## H-covered, 2×2-reconstructed In0.5Ga0.5P(001) surface, reaction GaCH3(g) + H* → GaH(CH3)* (insertion in a surface bond) at a surface P atom, each dimer carrying one hydrogen atom, supercell area 1.28 nm²
HSE06-D3(BJ)//r2SCAN+rVV10 results
remark: not checked against measurements; one random arrangement of the alloy
adsorption energy before reaction (negative if bound): -0.90 eV
reaction energy (from the separated reactants to the product): -1.66 eV

## the reaction iPr-dad* → CH3CH(CH3)NCHCH* + CH3CH(CH3)N* on Si-terminated NiSi2(111), iPr-dad: 1,4-diisopropyl-1,4-diazabutadiene
harmonic transition-state theory on RPBE//rev-vdW-DF2 results
log10 of the forward rate constant in s⁻¹ (200 °C): -4.0
log10 of the forward rate constant in s⁻¹ (300 °C): -1.1
log10 of the forward rate constant in s⁻¹ (400 °C): 0.9
log10 of the backward rate constant in s⁻¹ (300 °C, per site at unit coverages): 2.0
log10 of the reaction probability per collision from the gas (300 °C): -13.2

## hexagonal La2O3, oxygen divacancy, charge +1, spin 1/2, on the O site with 6 La at a mean 2.73 Å and the O site with 4 La at a mean 2.39 Å, about Cs symmetry, nucleus: La with 6 O at 2.33 to 2.76 Å, 3.75 Å from the atom with the most spin
DFT-HSE06 results
remark: hardly checked against measurements for such a metal; the orbital term is left out, and may be large; the isotropic part lacks core polarization
principal ¹³⁹La hyperfine value (smallest in size): -87.9 MHz
principal ¹³⁹La hyperfine value (middle in size): -95.9 MHz
principal ¹³⁹La hyperfine value (largest in size): -121 MHz

## pyridine adsorbed on TiN(111), with a full layer of O in the places of the next N, and H on one O in three, coverage 1.08 per nm², intact
RPA@PBEsol//r2SCAN+rVV10 results
remark: not checked against measurements; an idealized termination
adsorption energy (negative if bound): -0.70 eV